According to rev-vdW-DF2, hexagonal TiMoS2Te2 (space group No. 187) has a length of lattice vector a of 3.308 Å and a c-axis lattice parameter of 13.60 Å. At the MACE-MPA-0 (machine-learned potential) level, a Si(Sb) center in cubic Al4SbP3 (space group No. 215) (1 out of 4) shows a substitution energy of 0.34 eV. According to PET-OMAD-S (machine-learned potential), a neutral Va(Al) center (next to 6 Al and 6 Ni) in monoclinic Ni3Al5 (space group No. 12) (32-atom supercell, Al-rich conditions) has a defect formation enthalpy ΔH_f of 0.93 eV. According to PBE, the (010) surface of PtPd3Ni2Si3 (space group Amm2) (5.3 Å film) has an electron work function of 4.52 eV.